Calculated properties

RPBE//rev-vdW-DF2 run on WOF4_ad on the Si termination of tetragonal WSi2(112) already bearing Cl adatoms at an areal density of 6.4 nm⁻², 1.24 nm² of surface per periodic cell (remark: the same calculation in rev-vdW-DF2 missed its lab check on clean surfaces; the surface itself rearranges; the layer has a lower arrangement that the search missed; may include a further rebuilding of the surface) finished: adsorption energy, with more negative values meaning stronger binding = 0.27 eV
optB88-vdW//rev-vdW-DF2 run on CH3NCHC(CH2)OH adsorbate on a Ni/Si-terminated NiSi(010) slab (bulk axes b < a < c) (remark: the same calculation in rev-vdW-DF2 missed its lab check) finished: adsorption energy, with more negative values meaning stronger binding = -2.68 eV, formation energy relative to CH4(g), H2O(g), NH3(g) and H2(g) = 3.06 eV
r²SCAN+rVV10//rev-vdW-DF2 run on HCOOH* on CH2CHCH2-precovered Ir(211), 1.8 CH2CHCH2 nm⁻², 1.09 nm² of surface per periodic cell (remark: the same calculation in rev-vdW-DF2 missed its lab check on clean surfaces) finished: adsorption energy, with more negative values meaning stronger binding = -1.32 eV, adsorption energy relative to that on the clean surface (positive = destabilized) = 0.03 eV
rev-vdW-DF2//r²SCAN+rVV10 run on AlN(10-10) with one OH on each top Al and one H on each top N, with adsorbed PH3, not dissociated, surface concentration 1.08E14 cm-2 (remark: not checked against measurements; the surface is metastable, as it has a lower form) finished: E_ad (negative values indicate attraction to the surface) = -0.26 eV
rev-vdW-DF2 run on Sc(Me-amd)Cp2 adsorbed on Sc/Si-terminated ScSi(010) (axes c < a < b), Me-amd: N,N'-dimethylacetamidinate (remark: this method missed its lab check; an adsorbate's ring lies on the surface, and has nearly left its metal; some starts fell apart, so it may be short-lived) finished: adsorption energy, with more negative values meaning stronger binding = -2.62 eV, ΔE_form (ref. Sc(s), CH4(g), NH3(g), H2(g)) = 9.82 eV
rev-vdW-DF2 run on N2H4 adsorbed on Ru(0001) precovered with 2.9 tmm per nm², 1.02 nm² cell, tmm: trimethylenemethane (remark: this method missed its lab check on clean surfaces) finished: adsorption energy, with more negative values meaning stronger binding = -0.66 eV, adsorption energy relative to that on the clean surface (positive = destabilized) = 1.08 eV
RPBE//rev-vdW-DF2 run on RhCl(CO)2* on C2H5-precovered Rh(111), 5.0 C2H5 nm⁻², 1.01 nm² of surface per periodic cell (remark: the same calculation in rev-vdW-DF2 missed its lab check on clean surfaces; the layer rearranges into a higher form than its reference, and a lower one may exist) finished: adsorption energy, with more negative values meaning stronger binding = 0.03 eV, adsorption energy relative to that on the clean surface (positive = destabilized) = 1.96 eV
r²SCAN+rVV10 run on C2H4 adsorbed on the clean GaN(10-10) surface, not dissociated, surface concentration 1.01E14 cm-2 (remark: not checked against measurements) finished: E_ad (negative values indicate attraction to the surface) = -1.76 eV
HSE06-D3//r²SCAN+rVV10 run on SiH2(NHtBu)2 adsorbed on chlorinated rutile TiO2(110), with 2.6 terminal Cl and 2.6 bridging Cl per nm², not dissociated, surface concentration 0.44E14 cm-2 (remark: not checked against measurements; depends on the slab's thickness; at best metastable, as a reacted form is lower in r2SCAN+rVV10; a bond of the surface opens) finished: E_ad (negative values indicate attraction to the surface) = -1.59 eV
rev-vdW-DF2//r²SCAN+rVV10 run on CH4 adsorbed on bare Ge(111), with adatoms and rest atoms (2×2), coverage 0.60 per nm², intact (remark: the same calculation in r2SCAN+rVV10 missed its lab check) finished: E_ad (negative values indicate attraction to the surface) = -0.16 eV
ωB97M-V//r²SCAN+rVV10 run on O2 adsorbed on low-quartz SiO2(10-10) with 7.6 vicinal silanols per nm², not dissociated, surface concentration 0.76E14 cm-2 (remark: the same calculation in r2SCAN+rVV10 missed its lab check) finished: E_ad (negative values indicate attraction to the surface) = -0.13 eV
rev-vdW-DF2 run on C2H4* on Al/Cu-terminated θ-CuAl2(101) (remark: this method missed its lab check) finished: adsorption energy, with more negative values meaning stronger binding = -0.51 eV, formation energy referenced to gas-phase CH4 and H2 = 1.85 eV